Relaxed structures from a DFT study of interstitial Al at the C core of the 90° Shockley partial in SiC (F-43m)

They can include metastable forms and reference structures, such as a clean host or a free molecule. Learned potentials proposed many of the starting structures, and made any amorphous part.

The defect in the dipole's cell (AlC288Si288, charge +2, net moment 1 μB), relaxed in r2SCAN:
577
Lattice="15.0888 -15.1411 0.0158 16.9147 15.1411 -0.0209 0 0 12.3218" pbc="T T T"
C 8.439 -7.893 0.01
C 13.82 -7.888 0.006
C 19.139 -7.865 0.007
Si 15.605 -7.258 0.008
Si 20.908 -7.245 0.006
C 15.631 -5.369 0.011
C 20.928 -5.371 0.013
Si 22.702 -4.771 0.024
Si 6.601 -4.701 0.008
Si 12.081 -4.723 0.004
Si 17.415 -4.741 0.012
C 17.497 -2.854 0.016
C 22.756 -2.879 0.03
C 27.883 -2.934 0.01
C 6.528 -2.807 0.004
C 12.176 -2.828 0.006
Si 2.888 -2.199 0.006
Si 14.01 -2.205 0.011
Si 19.279 -2.23 0.019
C 2.64 -0.31 0.025
C 14.255 -0.319 0.013
C 19.429 -0.339 0.042
Si 16.049 0.318 0.01
Si 21.214 0.25 0.027
Si 6.05 0.37 0.021
C 21.642 2.148 0.002
C 27.277 2.141 -0.005
C 16.263 2.205 0.006
C 11.06 2.347 -0.003
Si 18.062 2.839 0.009
Si 12.818 2.902 0.004
C 18.147 4.728 0.004
C 23.536 4.682 0.021
C 12.863 4.765 0.007
Si 25.349 5.324 0.001
Si 14.627 5.377 0.005
Si 19.939 5.354 0.009
C 19.965 7.249 -0.001
C 9.342 7.254 -0.002
C 14.639 7.252 0.004
Si 11.107 7.86 0.016
Si 16.403 7.885 -0.002
Si 21.752 7.887 0.003
C 11.09 9.726 0.038
C 16.372 9.771 -0.009
C 21.733 9.786 -0.008
Si 12.846 10.343 0.004
Si 18.135 10.405 -0.012
Si 14.509 12.896 -0.016
Si 24.537 -2.328 0.149
Si 10.909 0.506 0.129
Si 23.514 2.779 0.104
C 25.102 -0.498 0.567
Si 8.792 0.516 1.185
C 26.632 -0.503 1.308
C 13.067 -12.938 1.54
Si 14.828 -12.293 1.546
C 14.743 -10.406 1.546
C 20.034 -10.363 1.533
Si 11.135 -9.808 1.548
Si 16.51 -9.769 1.547
C 11.127 -7.893 1.544
C 16.491 -7.884 1.547
C 21.778 -7.875 1.542
Si 12.928 -7.258 1.548
Si 18.261 -7.249 1.548
C 18.286 -5.368 1.549
C 7.548 -5.305 1.544
Si 9.363 -4.67 1.51
C 20.133 -2.868 1.55
C 9.4 -2.737 1.456
Si 26.986 -2.341 1.545
Si 11.318 -2.16 1.532
C 22.115 -0.379 1.503
Si 30.23 0.31 1.52
C 3.267 2.23 1.532
C 13.634 2.219 1.547
C 8.444 2.324 1.472
Si 26.279 2.723 1.542
Si 15.414 2.85 1.549
Si 4.985 2.912 1.516
Si 10.197 2.956 1.531
C 15.49 4.734 1.545
C 20.834 4.712 1.549
C 26.242 4.659 1.53
C 10.217 4.801 1.541
Si 6.698 5.411 1.512
Si 11.988 5.386 1.546
Si 17.268 5.367 1.545
C 22.663 7.25 1.544
C 17.291 7.256 1.54
Si 13.753 7.868 1.546
Si 19.07 7.889 1.539
C 13.728 9.741 1.546
C 19.047 9.783 1.532
Si 15.477 10.388 1.534
Si 20.824 10.427 1.531
C 15.397 12.272 1.523
Si 17.133 12.925 1.522
C 16.932 14.818 1.521
Si 23.548 -7.284 1.551
Si 7.542 -7.237 1.555
C 12.956 -5.357 1.55
C 23.545 -5.435 1.558
Si 20.061 -4.752 1.553
Si 25.298 -4.835 1.617
Si 14.76 -4.735 1.552
C 3.834 -2.816 1.551
C 14.852 -2.842 1.559
Si 21.908 -2.273 1.561
Si 5.614 -2.151 1.566
Si 16.66 -2.21 1.559
C 5.346 -0.26 1.611
C 11.717 -0.299 1.593
C 16.851 -0.32 1.567
Si 3.487 0.347 1.56
Si 13.472 0.332 1.567
Si 18.643 0.313 1.569
C 24.376 2.104 1.638
C 18.928 2.201 1.553
Si 20.762 2.815 1.566
Si 22.641 5.333 1.569
C 11.991 7.247 1.554
C 25.274 -2.989 1.697
Si 23.897 0.229 1.814
C 9.076 -0.278 2.914
Si 27.439 0.261 2.942
Si 8.589 -2.114 3.028
C 29.312 -0.339 3
Si 21.318 0.266 3.047
C 27.256 2.16 3.046
Si 7.579 2.959 3.021
C 7.58 4.808 3.048
Si 14.486 12.911 3.047
C 15.727 -12.926 3.085
Si 17.472 -12.281 3.09
C 12.055 -10.424 3.082
C 17.4 -10.4 3.087
Si 13.84 -9.782 3.085
Si 19.152 -9.755 3.083
C 8.44 -7.889 3.09
C 13.823 -7.888 3.086
C 19.133 -7.884 3.086
Si 15.608 -7.256 3.087
Si 20.896 -7.268 3.085
Si 10.235 -7.236 3.082
C 15.64 -5.367 3.089
C 20.903 -5.412 3.09
C 10.251 -5.308 3.072
Si 22.669 -4.843 3.094
Si 12.073 -4.709 3.09
Si 17.425 -4.736 3.09
Si 6.652 -4.646 3.09
C 22.674 -3.017 3.09
C 27.868 -2.91 3.089
C 12.146 -2.808 3.101
C 17.52 -2.848 3.091
C 6.648 -2.675 3.09
Si 2.881 -2.201 3.086
Si 14 -2.196 3.101
Si 19.31 -2.225 3.091
C 2.649 -0.308 3.088
C 14.247 -0.31 3.126
C 19.514 -0.334 3.082
Si 0.849 0.324 3.071
Si 16.05 0.325 3.113
Si 10.85 0.356 3.101
C 11.007 2.242 3.067
C 16.264 2.212 3.093
C 21.647 2.156 3.106
C 5.827 2.352 3.068
Si 18.064 2.848 3.093
Si 29.047 2.819 3.051
Si 12.783 2.86 3.082
C 12.843 4.737 3.086
C 18.149 4.738 3.087
C 23.542 4.678 3.117
Si 25.352 5.325 3.079
Si 9.342 5.409 3.077
Si 14.616 5.363 3.085
Si 19.945 5.362 3.089
C 14.632 7.24 3.084
C 9.339 7.26 3.084
C 19.975 7.263 3.08
Si 11.11 7.85 3.099
Si 16.399 7.879 3.08
Si 21.768 7.905 3.08
C 11.098 9.702 3.12
C 16.371 9.765 3.074
C 21.764 9.826 3.071
Si 12.839 10.352 3.087
Si 18.133 10.402 3.071
C 18.044 12.291 3.062
Si 24.36 -2.35 3.247
Si 6.006 0.508 3.2
Si 23.527 2.754 3.174
C 23.85 -0.512 3.684
Si 8.117 0.522 4.274
C 22.309 -0.501 4.414
C 26.767 -0.382 4.507
C 13.051 -12.94 4.611
Si 14.82 -12.299 4.622
C 14.74 -10.409 4.625
C 20.033 -10.359 4.632
Si 11.156 -9.781 4.623
Si 16.508 -9.771 4.627
C 11.14 -7.875 4.62
C 16.49 -7.886 4.628
C 21.779 -7.873 4.626
Si 18.26 -7.252 4.626
Si 23.548 -7.275 4.641
Si 7.542 -7.235 4.63
Si 12.936 -7.249 4.625
C 12.966 -5.353 4.624
C 18.286 -5.373 4.63
C 23.547 -5.421 4.646
C 7.548 -5.306 4.63
Si 20.06 -4.764 4.629
Si 9.361 -4.67 4.624
Si 14.77 -4.732 4.629
C 20.133 -2.889 4.63
C 3.82 -2.832 4.62
C 14.87 -2.841 4.631
C 9.394 -2.739 4.624
Si 21.909 -2.329 4.615
Si 26.976 -2.277 4.611
Si 5.586 -2.155 4.626
Si 16.683 -2.207 4.632
C 16.908 -0.318 4.635
Si 3.436 0.343 4.641
Si 18.717 0.314 4.623
Si 30.178 0.307 4.56
C 3.262 2.232 4.619
C 13.621 2.224 4.63
C 18.936 2.205 4.63
C 8.435 2.326 4.558
Si 20.762 2.82 4.628
Si 26.351 2.808 4.616
Si 4.983 2.917 4.623
Si 10.191 2.915 4.603
Si 15.41 2.852 4.629
C 15.487 4.735 4.627
C 20.835 4.718 4.629
C 26.283 4.71 4.61
C 10.213 4.776 4.614
Si 22.641 5.346 4.635
Si 6.7 5.41 4.599
Si 11.982 5.376 4.628
Si 17.267 5.367 4.626
C 11.989 7.238 4.636
C 17.29 7.254 4.622
C 22.662 7.259 4.622
Si 13.751 7.865 4.624
Si 19.069 7.883 4.62
C 13.727 9.737 4.619
C 19.044 9.776 4.611
Si 15.473 10.392 4.61
Si 20.819 10.419 4.61
C 15.388 12.282 4.593
Si 17.127 12.928 4.596
C 16.913 14.822 4.578
Si 25.308 -4.826 4.673
C 25.289 -2.974 4.713
Si 11.28 -2.16 4.656
C 5.194 -0.285 4.679
C 11.547 -0.27 4.701
Si 13.407 0.344 4.657
C 24.566 2.141 4.706
Si 25.017 0.253 4.885
C 7.827 -0.286 5.984
Si 27.593 0.258 6.047
C 27.866 -2.923 6.146
Si 8.32 -2.147 6.101
C 19.617 -0.338 6.119
C 29.386 -0.342 6.11
Si 21.511 0.254 6.067
C 21.694 2.154 6.139
C 27.283 2.156 6.142
C 5.876 2.261 6.147
Si 29.059 2.83 6.141
Si 7.585 2.947 6.11
C 7.579 4.799 6.134
Si 18.135 10.406 6.149
C 18.047 12.296 6.139
Si 14.49 12.903 6.13
C 15.719 -12.927 6.165
Si 17.465 -12.28 6.17
C 12.061 -10.416 6.163
C 17.4 -10.395 6.168
Si 13.843 -9.777 6.167
Si 19.151 -9.736 6.165
C 8.443 -7.883 6.171
C 13.825 -7.883 6.167
C 19.139 -7.864 6.167
Si 15.61 -7.253 6.169
Si 10.243 -7.242 6.161
Si 20.908 -7.246 6.167
C 15.642 -5.363 6.171
C 20.929 -5.373 6.173
C 10.268 -5.331 6.151
Si 22.703 -4.778 6.187
Si 6.602 -4.7 6.169
Si 12.085 -4.719 6.164
Si 17.43 -4.734 6.17
C 22.76 -2.892 6.187
C 6.529 -2.807 6.166
C 12.179 -2.825 6.166
C 17.53 -2.844 6.171
Si 2.888 -2.199 6.167
Si 14.015 -2.201 6.169
Si 19.331 -2.224 6.164
C 2.64 -0.309 6.185
C 14.258 -0.315 6.17
Si 0.831 0.323 6.155
Si 16.055 0.324 6.157
Si 6.052 0.371 6.185
C 16.267 2.211 6.169
C 11.058 2.348 6.16
Si 18.071 2.844 6.165
Si 23.549 2.772 6.177
Si 12.815 2.904 6.167
C 18.149 4.731 6.168
C 23.549 4.691 6.17
C 12.861 4.767 6.17
Si 19.944 5.348 6.167
Si 25.357 5.335 6.151
Si 9.343 5.4 6.154
Si 14.625 5.379 6.167
C 19.968 7.246 6.165
C 9.339 7.254 6.164
C 14.638 7.253 6.165
Si 11.108 7.855 6.177
Si 16.402 7.886 6.16
Si 21.753 7.89 6.159
C 11.09 9.713 6.196
C 16.372 9.771 6.151
C 21.733 9.788 6.152
Si 12.838 10.35 6.154
Si 24.539 -2.328 6.3
Si 10.906 0.508 6.291
C 25.092 -0.503 6.658
C 26.626 -0.504 7.43
Si 8.791 0.517 7.35
C 9.402 -2.735 7.616
Si 18.694 0.303 7.646
C 8.443 2.326 7.635
C 13.062 -12.939 7.696
Si 14.824 -12.294 7.705
C 14.743 -10.406 7.707
C 20.035 -10.36 7.695
Si 11.143 -9.802 7.704
Si 16.511 -9.768 7.708
C 11.132 -7.888 7.705
C 16.493 -7.882 7.709
C 21.778 -7.868 7.705
Si 12.931 -7.255 7.708
Si 23.546 -7.273 7.719
Si 7.546 -7.232 7.712
Si 18.264 -7.246 7.709
C 12.96 -5.354 7.71
C 18.293 -5.364 7.712
C 23.543 -5.419 7.731
C 7.549 -5.302 7.705
Si 9.364 -4.667 7.67
Si 14.765 -4.733 7.71
Si 20.07 -4.746 7.714
C 20.152 -2.861 7.714
C 3.833 -2.816 7.712
C 14.86 -2.84 7.713
Si 21.937 -2.261 7.723
Si 26.986 -2.339 7.687
Si 5.614 -2.151 7.727
Si 11.32 -2.159 7.691
Si 16.673 -2.211 7.705
C 22.185 -0.369 7.686
C 16.885 -0.321 7.686
Si 3.487 0.348 7.721
Si 13.473 0.334 7.722
Si 30.205 0.309 7.652
C 3.267 2.232 7.693
C 13.635 2.221 7.707
C 18.96 2.189 7.703
Si 26.298 2.735 7.679
Si 20.801 2.783 7.689
Si 4.984 2.914 7.678
Si 15.415 2.852 7.708
Si 10.196 2.957 7.694
C 15.49 4.736 7.707
C 20.851 4.69 7.713
C 26.254 4.669 7.687
C 10.216 4.802 7.704
Si 22.646 5.349 7.698
Si 6.698 5.416 7.675
Si 11.987 5.387 7.709
Si 17.269 5.367 7.705
C 11.99 7.247 7.717
C 17.291 7.256 7.701
C 22.665 7.257 7.7
Si 13.751 7.871 7.705
Si 19.07 7.887 7.699
C 13.724 9.745 7.699
C 19.047 9.783 7.693
Si 15.473 10.391 7.689
Si 20.823 10.427 7.692
C 15.391 12.276 7.671
Si 17.127 12.927 7.675
C 16.917 14.819 7.667
Si 25.303 -4.837 7.771
C 25.287 -3.004 7.836
C 5.345 -0.26 7.773
C 11.718 -0.298 7.752
C 24.408 2.143 7.751
Si 24.032 0.253 7.925
C 9.08 -0.278 9.076
C 29.328 -0.341 9.149
Si 27.454 0.239 9.086
C 15.724 -12.927 9.244
C 12.051 -10.432 9.244
C 17.401 -10.397 9.248
Si 13.838 -9.786 9.246
Si 19.154 -9.749 9.245
C 13.821 -7.892 9.247
C 19.138 -7.876 9.249
Si 15.606 -7.26 9.248
Si 20.903 -7.251 9.248
Si 10.24 -7.233 9.241
C 15.635 -5.371 9.249
C 10.253 -5.307 9.232
Si 12.075 -4.709 9.249
C 17.505 -2.857 9.249
C 27.876 -2.913 9.239
Si 19.289 -2.251 9.249
Si 2.878 -2.201 9.245
Si 8.59 -2.114 9.19
C 19.419 -0.359 9.206
C 2.642 -0.308 9.244
Si 21.17 0.182 9.164
Si 0.841 0.323 9.224
Si 16.065 0.321 9.249
C 27.244 2.141 9.206
C 11.008 2.242 9.227
C 16.273 2.207 9.244
C 5.827 2.354 9.229
Si 18.074 2.837 9.241
Si 29.046 2.809 9.212
Si 12.783 2.86 9.243
Si 23.573 2.88 9.219
Si 7.578 2.962 9.183
C 12.843 4.738 9.248
C 18.154 4.729 9.242
C 7.58 4.812 9.21
Si 25.373 5.342 9.232
Si 9.342 5.413 9.239
Si 14.616 5.364 9.246
Si 19.948 5.354 9.243
C 14.631 7.243 9.244
C 9.34 7.266 9.247
C 19.977 7.257 9.238
Si 16.398 7.88 9.24
Si 21.767 7.904 9.24
C 16.368 9.767 9.232
C 21.764 9.825 9.232
Si 12.841 10.351 9.242
Si 18.131 10.403 9.229
C 18.04 12.293 9.218
Si 14.493 12.911 9.201
Si 17.471 -12.28 9.251
C 8.445 -7.884 9.252
C 20.915 -5.386 9.258
Si 22.681 -4.787 9.268
Si 17.42 -4.743 9.251
Si 6.652 -4.645 9.251
C 22.705 -2.927 9.282
C 12.149 -2.808 9.259
C 6.648 -2.675 9.251
Si 14.004 -2.197 9.255
C 14.259 -0.311 9.274
Si 10.852 0.355 9.262
C 21.704 2.11 9.304
C 23.548 4.73 9.268
Si 11.111 7.856 9.262
C 11.099 9.708 9.282
Si 24.433 -2.292 9.369
Si 6.007 0.509 9.363
C 24.421 -0.434 9.571
Si 8.116 0.522 10.432
Al 23.12 0.763 10.439
C 26.987 -0.423 10.74
Si 30.186 0.301 10.722
C 8.436 2.327 10.718
C 16.917 14.821 10.738
C 13.047 -12.946 10.775
Si 14.819 -12.302 10.783
C 14.738 -10.413 10.787
C 20.034 -10.356 10.793
Si 11.153 -9.794 10.785
Si 16.507 -9.773 10.788
C 11.133 -7.886 10.781
C 16.487 -7.889 10.789
C 21.783 -7.865 10.787
Si 12.932 -7.256 10.786
Si 18.257 -7.253 10.789
Si 23.551 -7.263 10.8
Si 7.543 -7.236 10.794
C 12.96 -5.359 10.785
C 18.277 -5.377 10.793
C 23.553 -5.402 10.808
C 7.547 -5.308 10.791
Si 20.048 -4.76 10.797
Si 25.312 -4.806 10.834
Si 9.361 -4.671 10.785
Si 14.763 -4.737 10.789
C 20.104 -2.894 10.804
C 3.818 -2.833 10.78
C 14.859 -2.847 10.791
C 9.395 -2.74 10.784
Si 21.868 -2.285 10.814
Si 27.032 -2.311 10.791
Si 5.584 -2.154 10.787
Si 11.282 -2.161 10.816
Si 16.666 -2.215 10.791
C 21.786 -0.459 10.796
C 5.189 -0.285 10.838
C 16.877 -0.326 10.791
Si 3.432 0.343 10.799
Si 13.417 0.34 10.813
Si 18.663 0.302 10.793
C 3.262 2.232 10.78
C 13.625 2.22 10.787
C 18.935 2.192 10.785
Si 15.413 2.846 10.784
Si 20.747 2.822 10.809
Si 26.366 2.781 10.778
Si 4.982 2.919 10.783
Si 10.192 2.914 10.763
C 15.489 4.731 10.785
C 20.834 4.713 10.786
C 26.266 4.683 10.774
C 10.214 4.776 10.773
Si 6.701 5.416 10.76
Si 11.983 5.377 10.789
Si 17.269 5.363 10.783
Si 22.634 5.35 10.809
C 11.989 7.241 10.798
C 17.29 7.251 10.779
C 22.661 7.256 10.786
Si 13.752 7.866 10.785
Si 19.069 7.883 10.778
C 13.727 9.739 10.781
C 19.043 9.776 10.769
Si 15.473 10.392 10.77
Si 20.818 10.418 10.77
C 15.389 12.282 10.754
Si 17.129 12.928 10.756
C 25.31 -2.94 10.877
C 11.555 -0.272 10.859
C 24.507 2.121 10.887
Si 25.308 0.131 11.055
C 7.826 -0.286 12.142
C 15.719 -12.928 12.326
Si 17.465 -12.28 12.331
C 12.056 -10.421 12.327
C 17.399 -10.396 12.329
Si 13.841 -9.78 12.329
Si 19.151 -9.736 12.326
Si 10.238 -7.249 12.324
C 10.264 -5.336 12.312
Si 8.32 -2.147 12.261
C 29.446 -0.348 12.306
Si 0.832 0.322 12.319
Si 27.683 0.251 12.285
C 5.876 2.26 12.307
Si 29.062 2.828 12.307
Si 7.585 2.947 12.269
C 7.579 4.799 12.293
Si 9.344 5.4 12.311
C 18.046 12.296 12.301
